Compound & Symmetry & System & Method & Result \\
\hline
MnPtCu$_{2}$ & P4/mmm & - & DFT (LDA) & single-crystal elastic constant C12 162.1 GPa; single-crystal elastic constant C13 169.1 GPa; single-crystal elastic constant C33 254.7 GPa; single-crystal elastic constant C44 117.1 GPa; largest local magnetic moment (spin contribution) 3.711 μB; spin-orbit-induced magnetic anisotropy energy (positive for an easy axis) -0.331 meV atom⁻¹ \\
C26H16Se2 & P21/c & - & HSE06+D3 & calculated minimum vertical band gap 2.881 eV \\
Mg$_{8}$Pd$_{2}$Ag$_{4}$SnSi & C2/m & - & DFT (LDA) & density of states within about 0.4 eV of the Fermi energy 0.289 states/eV per atom \\
C$_{5}$H$_{4}$N$_{2}$O$_{3}$Se$_{2}$ & P$\bar{1}$ & - & r2SCAN+D4 & m$_{e}$* 2.83 m_0 \\
Sn$_{4}$SiGe$_{3}$ & R3m & +1.5% uniaxial strain along [0001], other dimensions held & HLE17 & density of states within about 0.2 eV of the Fermi energy 0.109 states/eV per atom \\
ScAlO3 & R-3c & - & DFT-r2SCAN & heat of formation -3.53 eV/atom \\
Cu$_{2}$GeS$_{3}$ & Imm2 & +1.5% biaxial strain in the (100) plane & DFT-r2SCAN & cell volume per atom 18.6 Å^3/atom \\
Au2GaBSe4 & Ama2 & on the lattice of Ag2GaBSe4 & DFT-PBEsol & calculated E$_{g}$ 0.00 eV \\